formula; system; functional; remark; ¹⁷O C_Q [MHz]; quadrupolar asymmetry parameter ηQ
am-InGaZnO4; "O atom (bonded to 3 In and 1 Ga; 3.60 Å from the defect) at interstitial H (charge -1; as a hydroxyl; nearest metals Ga at 2.4 Å, Zn at 2.7 Å, In at 2.7 Å, Ga at 2.9 Å and Ga at 3.0 Å)"; r²SCAN; "such values missed their lab check; a learned potential made the glass; metals trap two of the electrons, and in HSE06 such forms are almost never as stable as charge +1; includes a lasting rearrangement of the glass"; 2.81; 0.59